Simulation summary

crystal  symmetry  system  functional  remark  result
PbTiO3 in its perovskite form  -  (111) layer, -2% equibiaxial strain, P1 space group, pc axes a ≤ b ≤ c  PBEsol on r²SCAN+rVV10 geometries  not checked against measurements; functionals give different space groups; one mode may be slightly unstable  mean Born effective charge of Pb along a 3.80 e; mean Born effective charge of Pb along b 3.79 e; mean Born effective charge of Pb along c 3.67 e; mean Born effective charge of Ti along a 6.29 e; mean Born effective charge of Ti along b 6.24 e; mean Born effective charge of Ti along c 5.86 e
clean GaAs(110) surface after uptake of 2.2 O atoms/nm²  -  removal of one surface atom as Ga(g), 1.35 nm² surface cell  HSE06//r²SCAN+rVV10  not checked against measurements; a rebuilt layer, which a real surface needn't reach; an upper bound  removal energy (at the easiest site found, with any ligands taken from the surface) 6.25 eV
the reaction SiH(CH3)3* → Si(CH3)3* + H* on Mo(110) precovered with 7.1 CH3 per nm²  -  1.12 nm² cell  harmonic transition-state theory on RPBE//rev-vdW-DF2  may be too fast, as any rise to the separated fragments isn't counted; the reactant is unbound in this method, so this means little  log10 of the forward rate constant in s⁻¹ (200 °C) -3.6; log10 of the forward rate constant in s⁻¹ (300 °C) -1.1; log10 of the forward rate constant in s⁻¹ (400 °C) 0.7
the reaction AlH3(N(CH3)3)* → AlH3* + N(CH3)3* on Al-terminated RuAl(100) precovered with 2.5 (EtCp) per nm²  -  1.61 nm² cell  harmonic transition-state theory on RPBE//rev-vdW-DF2  the barrier may be too high, as the path starts above the reactants' lowest state; the layer rearranges into a higher form than its reference, and a lower one may exist; the search may have missed a lower arrangement of the layer; any barrier to entering the layer is left out; only an estimate, as no saddle converged; may be too fast, as any rise to the separated fragments isn't counted  log10 of the reaction probability per collision from the gas (300 °C, if the layer doesn't block it) -11.5
amorphous Ga-Zn oxide (Ga:Zn = 2:1)  -  O atom (neighbours Ga at 1.87 Å (which has 4 O), Ga at 1.87 Å (4 O), Ga at 2.07 Å (3 O); 3.14 Å from the defect) at an O vacancy (charge 0; the missing O was bonded to 3 Ga; nearest metals Ga at 1.4 Å, Ga at 1.5 Å, Ga at 2.8 Å, Ga at 3.4 Å and Ga at 3.6 Å)  LAK ΔSCF on r²SCAN geometries  not checked against measurements; a learned potential made the glass; includes a lasting rearrangement of the glass  core-level O 1s binding-energy shift (relative to its element's mean in the defect-free film) -0.04 eV
amorphous In-Ga-O with In:Ga = 1:5  -  Ga atom (bonded to 4 O; 3.65 Å from the defect) at an O vacancy holding two H (charge +2; as one H on metal and a hydroxyl; the missing O was bonded to 3 Ga; nearest metals Ga at 1.9 Å, Ga at 2.2 Å, Ga at 2.3 Å, In at 3.5 Å and Ga at 3.7 Å)  HSE06 on r²SCAN geometries  such values missed their lab check; a learned potential made the glass  quadrupole coupling C_Q of ⁷¹Ga 25.5 MHz
the reaction Ir(cyclo[C(CH2)CHCHCHCH])(cod)* → Ir(cod)* + cyclo[C(CH2)CHCHCHCH]* on Ir(100)  -  cod: 1,5-cyclooctadiene  harmonic transition-state theory on optB88-vdW//rev-vdW-DF2  the same calculation in rev-vdW-DF2 missed its lab check on barriers; an adsorbate's ring lies on the surface, and has nearly left its metal  log10 of the forward rate constant in s⁻¹ (200 °C) 9.0; log10 of the forward rate constant in s⁻¹ (300 °C) 9.9; log10 of the forward rate constant in s⁻¹ (400 °C) 10.5
a Ga vacancy with added 2 H near the interface of SiO2 on the polar faces of GaN  -  3.3 Å into the GaN from interface 1, the Ga face, (0001), of GaN against SiO2  r²SCAN  one site in one model; one charge is only metastable; a broken-symmetry spin state; the same calculation in HSE06 missed its lab check  transition level above valence band of GaN (+1/0) -0.08 eV
hafnon (hafnium orthosilicate)  -  Si on the Hf site neighboring a Ti substitutional on Hf, minimum-energy configuration at every charge state  HSE  the supercell may bias an open shell's anisotropy; not checked against measurements  lowest principal value of the elastic dipole (positive if it expands the crystal) (charge +1, Fermi level at the valence band top) -29.0 eV; middle principal value of the elastic dipole (positive if it expands the crystal) (charge +1, Fermi level at the valence band top) -25.5 eV; highest principal value of the elastic dipole (positive if it expands the crystal) (charge +1, Fermi level at the valence band top) -9.9 eV
product complex of the gas-phase silylation NbCp(CO)4 + SiH4 → Nb(SiH3)(CO)4 + CpH  -  singlet spin state  PW6B95-D3(BJ)//ωB97X-D3(BJ)  not checked against measurements  enthalpy at 298 K relative to the separated reactants 101.7 kJ/mol
hydroxylated monoclinic HfO2(-111), with 2.3 terminal OH, 2.3 bridging OH and 2.3 H2O per nm²  -  C atom (bonded to 2 H, C and S) of intact adsorbed EtSH, coverage 0.76 per nm²  PBEsol ΔSCF on r²SCAN+rVV10 geometries  not checked against measurements  core-level C 1s binding-energy shift (relative to C bonded to 2 H, C and S in gaseous EtSH) -1.04 eV
GaMe3 adsorbed on α-quartz SiO2(0001) with 9.7 F per nm²  -  adsorbed without dissociation, 0.70/nm²  rev-vdW-DF2//r²SCAN+rVV10  not checked against measurements  adsorption energy (negative if bound) -0.27 eV
β-Ga2O3  C2/m  C on O's site next to Zn on Ga's site, in its lowest form at each charge  r²SCAN  not checked against measurements  lowest principal value of the elastic dipole (positive if it expands the crystal) (charge +3, Fermi level at the valence band top) 2.8 eV; middle principal value of the elastic dipole (positive if it expands the crystal) (charge +3, Fermi level at the valence band top) 8.9 eV; highest principal value of the elastic dipole (positive if it expands the crystal) (charge +3, Fermi level at the valence band top) 13.1 eV
amorphous Ga-Zn-O with Ga:Zn = 5:1  -  Ga atom (bonded to 5 O; 3.70 Å from the defect) at an O vacancy holding one H (charge -1; as H on metal; the missing O was bonded to 3 Ga and 1 Zn; nearest metals Ga at 1.6 Å, Ga at 1.7 Å, Ga at 2.3 Å, Zn at 2.6 Å and Ga at 3.4 Å)  LAK on r²SCAN geometries  such values missed their lab check; a learned potential made the glass; metals trap two of the electrons  quadrupole coupling C_Q of ⁷¹Ga 20.7 MHz
titanium mononitride  Fm-3m, cubic  Ca diffusion by exchange with a vacancy, occupying the Ti lattice site, associated with a missing Ti atom  r²SCAN  -  Bader charge of Ca (at the transition state) 1.33 e; magnetic moment of Ca (at the transition state) 0 μB; relaxation volume (at the transition state) 11.0 Å³; shortest Ca-N distance (at the transition state) 2.21 Å
SiH3N(CH3)2* → N(CH3)2* + SiH3* step on Si-terminated tetragonal-phase MoSi2(112) at a pre-coverage of 16.9 Si nm⁻²  -  surface cell area 1.24 nm²  optB88-vdW//rev-vdW-DF2  the same calculation in rev-vdW-DF2 missed its lab check on clean surfaces' barriers; the surface itself rearranges; the layer has a lower arrangement that the search missed; the layer rearranges into a lower form than its reference  activation barrier from the adsorbed reactant 0.48 eV
the reaction Cu(P(CH3)3)(acac)* → Cu(P(CH3)3)* + acac* on Al-terminated θ-CuAl2(001) precovered with 5.5 CH3 per nm²  -  1.83 nm² cell, acac: acetylacetonate  rev-vdW-DF2  this method missed its lab check on clean surfaces' barriers; the surface itself rearranges; the layer rearranges into a higher form than its reference, and a lower one may exist; it may split as it lands; only an estimate, as no saddle converged  activation barrier from the adsorbed reactant 0.08 eV
surface reaction HI(a) → H(a) + I(a) over Si-terminated NiSi2(111) precovered by I at 6.9 per nm²  -  surface cell area 1.15 nm²  rev-vdW-DF2  -  I-H distance in the transition state (breaking bond) 2.58 Å; magnitude of the transition state's imaginary frequency (rigid slab) 587 cm-1; net Bader charge on the adsorbate in the transition state -0.80 e; zero-point correction to the forward barrier -0.01 eV
O vacancy near the interface of Hf0.5Zr0.5O2/SiO2 on Si(001)  -  1.0 Å into the amorphous SiO2 from interface 4, the lower (001) face of Si against SiO2, at a site bonded to 2 Si, Fermi level at the VBM of Si, against O2 molecules  r²SCAN  one site in one model; not converged with the cell's size; not checked against measurements  formation energy (charge +2) 6.03 eV
decomposition of chemisorbed or physisorbed CH3N(CH3)CH2CH2N to surface-bound CH3N(CH2)CH2CH2N and H on Co/Si-terminated CoSi2(110)  -  -  harmonic transition-state theory on RPBE//rev-vdW-DF2  -  log10 of the forward rate constant in s⁻¹ (200 °C) 4.7; log10 of the forward rate constant in s⁻¹ (300 °C) 6.3; log10 of the forward rate constant in s⁻¹ (400 °C) 7.4; log10 of the backward rate constant in s⁻¹ (300 °C, per site at unit coverages) 8.7
added bromine atom in amorphous WSi2  -  in one cell, at the most stable site, with nearby atoms W 2.48, W 2.52, Si 2.81, Si 2.81 Å away, without zero-point energy  RPBE on rescaled r²SCAN geometries  not checked against measurements; a site's energy may be too low, if the glass itself settled; a most stable site has a host atom moved to another place, and a lower one may have been missed; a learned potential made the glass  solution energy at the most stable site (per atom, from Br2 gas) 1.57 eV
HfZrO4  Pc  Pt on Hf's site, polar orthorhombic phase, Hf and Zr in alternate (001) planes, charge -3, spin 1/2, about C1 symmetry, nucleus: Zr with 7 O at 2.02 to 2.33 Å and 1 Pt at 2.77 Å, 2.77 Å from the atom with the most spin  r²SCAN on HSE06 geometries  hardly checked against measurements for such a metal; this charge is never the stable one; the isotropic part lacks core polarization; in a test radical the isotropic part was over 25% off the all-electron value  axial ⁹¹Zr hyperfine coupling b (A∥ = a + 2b) -0.86 MHz
F at the Σ27 (115)[1-10] symmetric tilt grain boundary in fcc Cu  -  most stable site, one solute atom per 1.00 nm²  r²SCAN  -  shortest F-Cu distance from the solute 2.15 Å; Bader charge of the F solute -0.75 e; Voronoi volume of the F solute 11.7 Å³
diamond (carbon)  -  substitutional Li, spin-polarized, total moment 3 μB at charge state 0 and 2 μB at charge state -1  r²SCAN  the spin is unsure; such values missed their lab check  relaxation energy (charge 0, from the geometry of charge -1) 0.17 eV; Huang Rhys factor (charge 0, from the geometry of charge -1) 2.1; effective phonon energy (charge 0, along the 0/-1 configuration coordinate) 78 meV; relaxation energy (charge -1, from the geometry of charge 0) 0.14 eV; Huang Rhys factor (charge -1, from the geometry of charge 0) 1.8; effective phonon energy (charge -1, along the 0/-1 configuration coordinate) 79 meV